Ag2MgSiO4 (I-4), keeping the Ag2CdSiO4 lattice by r2SCAN → mean distance to the closest neighbouring atom 1.925 Å, average nearest-neighbor distance at the 4-coordinate Mg site 2.013 Å
AuSnBi (Cm), on the lattice of InSnBi by PBEsol → mean distance to the closest neighbouring atom 2.790 Å, average nearest-neighbor distance at the 6-coordinate Au site 2.806 Å